## CsNaTe(100) (space group P4/nmm, tetragonal), 5.2 Å film
PET-OMat-S (machine-learned potential) results
surface energy σ: 0.20 J m-2

## Pt3Ni7(110) (space group Pmm2, orthorhombic), 4.2 Å film
EAM (force field) results
surface energy σ: 2.09 J m-2

## EuPd3(111) (space group Pm-3m, cubic), 4.7 Å film
r2SCAN results
remark: doubtful: it includes the strain energy of another functional's geometry
surface energy σ: 1.09 J m-2

## Cd2Hg3S3Se2 (space group Imm2), (010) surface, 6.3 Å film
PET-MAD-S 1.6 (machine-learned potential) results
surface energy σ: 0.33 J m-2

## BaAu2(110) (space group I4_1/amd, tetragonal), 4.7 Å film
HSE06 results
remark: doubtful: it includes the strain energy of another functional's geometry
surface energy σ: 0.46 J m-2

## BiGaO3 (space group Pnma), (100) surface, 8.4 Å film
PBEsol+D3(BJ) results
remark: doubtful: it includes the strain energy of another functional's geometry
surface energy σ: 1.29 J m-2

## Zn2InSb2 (space group P-3m1), (11-20) surface, 4.3 Å film
HSE06 results
remark: doubtful: it includes the strain energy of another functional's geometry
surface energy σ: 0.35 J m-2

## EuHg3 (space group P63/mmc), (0001) surface, 5.0 Å film
PET-OMat-S (machine-learned potential) results
remark: not the ground state
surface energy σ: 0.37 J m-2

## CoAl6Ge2 (space group P-62m), (10-10) surface, 5.7 Å film
PET-OMat-S (machine-learned potential) results
surface energy σ: 0.66 J m-2

## Cd3Zn2Se2Te3 (space group Imm2), (010) surface, 8.7 Å film
HISS results
remark: doubtful: it includes the strain energy of another functional's geometry
surface energy σ: 0.29 J m-2

## Nb4W2Mo3 (space group P-3m1), (11-20) surface, 6.8 Å film
r2SCAN results
surface energy σ: 2.96 J m-2

## YTi2Al4(100) (space group I4/mmm, tetragonal), 6.8 Å film
HSE06 results
remark: doubtful: it includes the strain energy of another functional's geometry
surface energy σ: 1.83 J m-2

## Ca3Y(100) (space group P4/nmm, tetragonal), 9.4 Å film
r2SCAN results
surface energy σ: 0.67 J m-2

## Rh2Ni (space group Pmmn), (010) surface, 9.2 Å film
PBEsol results
surface energy σ: 2.74 J m-2

## La2Pd3Zn6(10-10) (space group P-62m, hexagonal), 13.2 Å film
PBEsol results
surface energy σ: 1.16 J m-2

## Cu3Sn (space group P63/mmc), (0001) surface, 8.5 Å film
PET-MAD-S 1.6 (machine-learned potential) results
surface energy σ: 1.08 J m-2

## AgCuNiSn(010) (space group P2_1/m, monoclinic), 6.5 Å film
HSE06 results
remark: doubtful: it includes the strain energy of another functional's geometry
surface energy σ: 1.02 J m-2

## MgAgBi(110) (space group F-43m, cubic), 7.0 Å film
HSE06 results
remark: doubtful: it includes the strain energy of another functional's geometry
surface energy σ: 0.54 J m-2

## MoCr(311) (space group Fd-3m, cubic), 3.6 Å film
PET-OMat-S (machine-learned potential) results
surface energy σ: 2.92 J m-2

## Tl2ZnF4(100) (space group I4/mmm, tetragonal), 4.1 Å film
HSE06 results
surface energy σ: 0.18 J m-2

## Ir3Zn(100) (space group Imm2, orthorhombic), 8.2 Å film
r2SCAN results
remark: doubtful: it includes the strain energy of another functional's geometry
surface energy σ: 2.69 J m-2

## ZrNi2Sn(11-20) (space group P6_3/mmc, hexagonal), 10.6 Å film
r2SCAN results
surface energy σ: 1.83 J m-2

## SrPbSe2 (space group P4/mmm), (110) surface, 18.4 Å film
PBEsol results
remark: doubtful
surface energy σ: 0.19 J m-2

## BaRh2In (space group R-3m), (11-20) surface, 6.9 Å film
vdW-DF-C09 results
remark: doubtful: it includes the strain energy of another functional's geometry
surface energy σ: 1.29 J m-2

## Ca6Zn5Sn (space group Immm), (100) surface, 7.7 Å film
PET-OMat-S (machine-learned potential) results
surface energy σ: 0.56 J m-2

## MgPt4Pd4 (space group I4/mmm), (110) surface, 11.8 Å film
MACE-MPA-0 (machine-learned potential) results
surface energy σ: 1.78 J m-2

## WCo4Al(10-10) (space group P-3m1, trigonal), 12.0 Å film
PBEsol results
surface energy σ: 2.66 J m-2

## TaNbMoP3(010) (space group Cm, monoclinic), 6.5 Å film
HSE03+SOC results
remark: doubtful: it includes the strain energy of another functional's geometry
surface energy σ: 2.60 J m-2

## CsKSiH6(110) (space group F-43m, cubic), 11.4 Å film
HSE06 results
surface energy σ: 0.15 J m-2

## FeNi5Ga2 (space group I4/mmm), (100) surface, 7.3 Å film
PBEsol results
surface energy σ: 1.98 J m-2

## Ta2Fe3Co(10-10) (space group P6_3/mmc, hexagonal), 4.1 Å film
MACE-MPA-0 (machine-learned potential) results
surface energy σ: 2.59 J m-2

## Pb3SnS4(010) (space group P2_1/m, monoclinic), 10.3 Å film
r2SCAN results
surface energy σ: 0.35 J m-2